Calculated properties

| Formula | Symmetry | Case | Functional | Remark | Result |
|---|---|---|---|---|---|
| Si (silicon) | - | interstitial Ge (Ge_i), net spin 0 μB at charge 0 and 1 μB at charge -1 | DFT-HSE06 | one charge would lose its carrier to a band; such barriers missed their lab check, and real ones can be far lower | height of the crossing point above the initial-state minimum in the configuration coordinate diagram, electron capture at q = 0 0.02 eV; Marcus barrier height for electron trapping at the defect with charge 0 0.02 eV |
| GaAs (gallium arsenide) | - | As on the Ga site (As_Ga), charge +1, spin 1/2, about Td symmetry, nucleus: Ga with 4 As at 2.44 to 2.47 Å, 2.47 Å from the atom with the most spin, mean of 12 alike | PBEsol on HSE06 geometries | - | integrated spin magnetization in the atom's Voronoi volume 0.007 electrons |
| antipolar o-Hf0.5Zr0.5O2 (Pbca) with 6.25% Y cation substitution compensated by 1.56% vacancies on the O sublattice | - | clamped to the polar phase's (111) plane at +2% biaxial strain, in its own lowest orientation, one quasi-random Hf15Zr15Y2O63 cell | r2SCAN+rVV10 | - | unit-cell volume per cation site 34.43 Å^3; σ∥ (mean in-plane stress, tensile positive) 7.2 GPa |
| amorphous SiBCN containing 8 atomic percent hydrogen (modeled as Si28B24N54C8H10) | - | reaction B-N + H2O → B-OH + H-N of one molecule with one B-N bond, at one 1.49 Å bond picked as typical, with the attacked B bonded to 2 N and 1 C, and the leaving N to 1 B and 2 Si at angles of 104° and 129° to the bond | r2SCAN+rVV10 | barely checked against measurements; the glass is a bond-switching model; this glass's gap and easiest reactions may be those of defects; probably about 0.2 eV too low, to judge by coupled cluster on molecules | energy of the activated complex relative to the free gas and the bare glass 0.95 eV; ΔE‡ relative to the molecule's lowest minimum beside the bond 1.68 eV |
| TeOCl⁻ + O dissociation channel of electron attachment to an isolated TeO2Cl molecule | - | - | B2GP-PLYP-D3(BJ)//ωB97X-D3(BJ) | not checked against measurements; a ground state's spin is unsure | thermochemical reaction threshold ΔE(0 K) 0.00 eV |
| structurally rearranged OH-functionalized amorphous Ta2O5 that has adsorbed 6.3 HF molecules per square nanometer | - | 1.27 nm² cell | r2SCAN+rVV10 | a rebuilt layer, which a real surface needn't reach; one patch of a glass that a learned potential made | mean Bader charge of added F bonded to 1 Ta -0.71 e; mean F-Ta bond length for added F bonded to 1 Ta 1.941 Å |
| amorphous ternary oxide containing indium and zinc in a mole ratio of 1 to 5 | - | Zn atom (bonded to 4 O; 3.55 Å from the defect) at an O vacancy holding one H (charge +1; as H on metal; the missing O was bonded to 3 In; nearest metals In at 2.1 Å, In at 2.2 Å, In at 2.9 Å, In at 3.5 Å and Zn at 3.6 Å) | DFT-r2SCAN | such values missed their lab check; a learned potential made the glass | ⁶⁷Zn quadrupolar coupling constant C_Q 24.7 MHz; ηQ 0.52 |
| benzaldehyde adsorbed on amorphous Si2N2O with 1.7 NH2, 3.4 OH and 3.4 NH per nm² | - | coverage 0.85 per nm², intact | r2SCAN+rVV10 | one small patch, and a learned potential made the glass; the surface is metastable, as it has a lower form | shortest H···O hydrogen-bond distance (surface O-H donor) 1.89 Å; largest adsorption-induced change in C-C bond length -0.015 Å; largest change in carbon-oxygen bond length on adsorption 0.012 Å |
| W in place of one Co atom 3.0 Å below the Co/Si-terminated CoSi(100) surface | - | - | RPBE on rescaled rev-vdW-DF2 geometries | the same calculation in rev-vdW-DF2 missed its lab check on pure metals | energy of the impurity at this site relative to the same kind of site 4.3 Å deep (negative means more stable here) -0.23 eV |
| bare Ru(0001) | - | reaction HfCl4 → HfCl3* + Cl* at a full inhibitor layer of 1-hexyne (bound by BuCCH → C6H9* + ½ H2; 6.3 per nm²), 1.57 nm² cell, gas at 10 Pa | transition-state theory on r2SCAN+rVV10 | not checked against measurements; from a constrained structure, not a true saddle; the final products' energy is unknown; the inhibitors move aside, over an unknown barrier; with estimated vibrations | log10 of the net turnover frequency in s⁻¹ at 150 °C, neglecting competing reactions -73.2; log10 of the net turnover frequency in s⁻¹ at 250 °C, neglecting competing reactions -59.4; log10 of the net turnover frequency in s⁻¹ at 350 °C, neglecting competing reactions -49.9 |
| monoclinic (P21/c) Hf0.5Zr0.5O2 with Mg on 3.12% of the cation sites and compensating vacancies on 1.56% of the O sites | - | stress-free, one quasi-random Zr16Hf15MgO63 cell | DFT-HSE06 | not checked against measurements | average ion-clamped dielectric constant ε∞ 4.33 |
| a-InGaZnO4 at a low density of 5.24 g/cm³ | - | O atom (neighbours In at 2.13 Å (which has 5 O), In at 2.16 Å (5 O), In at 2.17 Å (4 O), In at 2.23 Å (6 O); 3.47 Å from the defect) at an O vacancy (charge +1; the missing O was bonded to 1 In and 2 Zn; nearest metals Zn at 2.0 Å, In at 2.2 Å, Zn at 2.9 Å, Ga at 3.1 Å and Ga at 3.3 Å) | DFT-r2SCAN | a learned potential made the glass; it may ionize in a larger cell; this form is never the stable one in HSE06 | s-projected atomic spin population (PAW sphere) 0.010 electrons; p-electron spin moment of the atom within its PAW sphere 0.022 electrons |
| the gas-phase reaction Al(dmap)(CH3)2 → Al(dmap) + C2H6 | - | dmap: 1-dimethylamino-2-propoxide | r2SCAN+rVV10//PBE0-D3(BJ) | not checked against measurements | heat of reaction, ΔH, at 298 K 185.1 kJ mol⁻¹ |
| reaction cyclo[C(CF3)CHC(CF3)OSiO]* → SiOC(CF3)(CHC(CF3)(O))* on Rh(211) | - | - | RPBE//rev-vdW-DF2 | - | ETS − EIS, with the adsorbed reactant as initial state 0.36 eV |
| polar orthorhombic (Pca21) Hf0.5Zr0.5O2 with Gd on 6.25% of the cation sites and compensating vacancies on 1.56% of the O sites | - | (001) film at +3% biaxial strain, one quasi-random Hf15Zr15Gd2O63 cell, lowest unconstrained path found for polarization reversal in 32 formula units | HSE06 on r2SCAN+rVV10 geometries | not checked against measurements; the path passes a structure below both polar states; its saddle is one of uniform reversal | polarization reversal barrier 16.1 meV per formula unit |
| AlN(0001) with every outermost Al atom capped, 75% by NH2 and 25% by NH3 | - | reaction N-H* + HfCp(OMe)3 → N-Hf(C5H5)(OMe)2* + MeOH (HfCp(OMe)3 = (cyclopentadienyl)trimethoxohafnium), 1.00 nm² cell | HSE06-D3(BJ)//r2SCAN+rVV10 | r2SCAN+rVV10 missed its lab check on barriers; a lower path may exist; the polar slab has an unscreened field | activation barrier from the adsorbed state 1.25 eV; transition-state energy relative to the separated reactants 0.46 eV |
| oxidation of the Si–Si bond in the silicon cluster model SiF3-Si(SiH3)3 by HO2⁻ in aqueous solution | - | 3 further explicit waters, etchant at 1 mol/L, multistep oxidation | r2SCAN-D4/SMD//B3LYP-D4 | this method missed its lab check; the change with temperature is unreliable | per-bond log10 TST rate (rate in s⁻¹) for 1 M etchant at T = 80 °C 8.5 |
| the asymmetric 61.9° grain boundary (1 -5 5)/(-7 -1 1) (Σ17) in fcc Ag | - | - | DFT-r2SCAN | - | area-normalised excess volume 0.24 Å; d_min(Ag-Ag) 2.74 Å |
| Σ29 symmetric tilt GB with boundary plane (423) and rotation axis [11-2] in face-centred cubic Ir | - | - | DFT-PBEsol | not checked against measurements | W_sep 4.60 J/m^2 |
| the gas-phase dissociation Fe(CO)4(CNMe) → Fe(CO)3(CNMe) + CO | - | CNMe: methyl isocyanide | r2SCAN-D4//ωB97X-D3(BJ) | not checked against measurements; the double hybrid and the other functionals disagree; a ground state's spin is unsure | bond cleavage energy at 0 K 1.90 eV |
| one H2 molecule on free-standing monolayer h-BN with a single N vacancy | - | the relaxed defect's two sides differ, and one is called the upper | RPBE-D3(0) on r2SCAN+rVV10 geometries | r2SCAN+rVV10 missed its lab check on the few such cases measured; the molecule can also react with the sheet | adsorption energy (in its physisorption well on the upper side, negative if bound) -0.070 eV |
| the gas-phase dissociative electron attachment e⁻ + Hf(OMe)3 → Hf(OMe)2 + OCH3⁻ | - | - | ωB97M-V//ωB97X-D3(BJ) | not checked against measurements | thermochemical reaction threshold ΔE(0 K) 3.25 eV |
| cubic LiF (lithium fluoride) | Fm-3m, no. 225 | (110)-oriented surface, 15.5 Å slab, relaxed in the 1×1 cell, cut between atomic planes 1.41 Å apart, with Li and F outermost on both sides, for the Li atom 1.30 Å below the outermost atom | DFT-r2SCAN | - | outward displacement from the ideal bulk position 0.08 Å; displacement parallel to the surface from the ideal bulk site 0.00 Å; net Bader charge 0.91 e; shortest lithium-fluorine distance 1.916 Å |
| Al(CH3CH(CH2)CH3) adsorbed on Al-terminated γ-TiAl(110) | - | - | rev-vdW-DF2 | this method missed its lab check | energy of formation from Al(s), CH4(g) and H2(g) 1.50 eV |
| amorphous SiO2 with 4.1 OH per nm² | - | bis(ethylcyclopentadienyl)ruthenium adsorbed on a full inhibitor layer of bis(dimethylamino)dimethylsilane (bound by SiMe2(NMe2)2 + H* → SiC4H12N* + C2H7N; 2.1 per nm²), 1.45 nm² cell | transition-state theory on optB88-vdW//r2SCAN+rVV10 | not checked against measurements; one patch of a glass that a learned potential made; the slab has a lower form; with estimated vibrations | Arrhenius activation energy for molecular desorption (250 °C) 0.99 eV; decadic logarithm of the molecular desorption rate constant in s⁻¹ at 150 °C 6.4; decadic logarithm of the molecular desorption rate constant in s⁻¹ at 250 °C 8.7; decadic logarithm of the molecular desorption rate constant in s⁻¹ at 350 °C 10.2 |
| cubic Al (aluminum) | Fm-3m, no. 225 | free-standing wire, 0.66 nm across and running along [110],, 6 atoms per repeat, 300 K, current along the wire | DFT-r2SCAN | not checked against measurements | ballistic conductance Gb with EF shifted by -0.2 eV 6.51 G₀; ballistic conductance Gb with EF shifted by -0.1 eV 8.94 G₀; ballistic conductance Gb with EF shifted by +0.1 eV 9.89 G₀; ballistic conductance Gb with EF shifted by +0.2 eV 8.58 G₀ |
| monoclinic HfO2 | P21/c | Nb on Hf's site, charge -1, spin 1, about C1 symmetry, nucleus: O with 3 Hf at 2.13 to 2.21 Å and 1 Nb at 2.22 Å, 2.22 Å from the atom with the most spin | r2SCAN on HSE06 geometries | - | quadrupolar coupling constant χ of oxygen-17 -0.70 MHz; integrated spin magnetization in the atom's Voronoi volume 0.063 electrons |
| P_Mo in free-standing monolayer 2H-MoTe2 | - | - | rev-vdW-DF2 | such values missed their lab check | (-/2-) double acceptor level above the valence band 1.73 eV; (-/2-) double acceptor level below the conduction band -0.62 eV; charge-state transition energy E(-1/-2) on the absolute vacuum scale -3.35 eV |
| β-Si3N4(0001) surface with 6.0 NH2/nm² and 6.0 NH/nm² | - | reaction N-Hf(NMe2)3* + N2H4 → N-Hf(NMe2)2(NHNH2)* + HNMe2 (co-reactant's ligand exchange; following N-H* + Hf(NMe2)4 → N-Hf(NMe2)3* + HNMe2; the grafted Hf is bonded to one NH and one NH2 of the surface), 1.50 nm² cell | RPBE//r2SCAN+rVV10 | r2SCAN+rVV10 missed its lab check on barriers; a higher saddle may lie on the way | activation energy from the adsorbed state 1.42 eV; transition-state energy relative to the separated reactants 1.16 eV; reverse barrier from the adsorbed products 1.07 eV |
| B3-type GaN with cation-site occupancies of 6.25% Zn and 2.08% Mo | - | stress-free, one quasi-random Ga44Zn3MoN48 cell | DFT (LDA) | not checked against measurements | lattice parameter a 4.467 Å |
| atomic F adsorbed on Ge(111), with one Cl on each top Ge atom | - | coverage 0.80 per nm² | r2SCAN+rVV10 | not checked against measurements; the gap nearly closes, so it's sensitive to the cell and method | adsorption energy (negative if bound) -2.59 eV; energy of adsorption from half an isolated F2 molecule -1.73 eV |
| gaseous GeFI⁺ | - | doublet, cation of: fluoroiodogermylene | ωB97X-D3(BJ) | - | net Hirshfeld charge on the Ge atom 0.73 e; net Hirshfeld charge on the F atom -0.18 e; net Hirshfeld charge on the I atom 0.45 e; net Hirshfeld spin population at the Ge site 0.01; net Hirshfeld spin population at the F site 0.01; net Hirshfeld spin population at the I site 0.98 |